Compound, Case, Functional, Remark, Ligand-uptake reaction energy [eV]
(10-14) MgCl2, "reaction Mg(Me2amd)* + Cl* + H(Me2amd)(g) → Mg(Me2amd)2* + HCl(g) (Me2amd = N,N'-dimethylacetamidinate) at a top Mg atom (originally bonded to 5 Cl), 1.56 nm² cell", rev-vdW-DF2//r2SCAN+rVV10, not checked against measurements, 0.46